Computed values

crystal	symmetry	functional	density of electronic states g(E) within roughly 0.4 eV on either side of the Fermi level [states/eV per atom]
CoZr6Si2	P31m	r2SCAN	0.983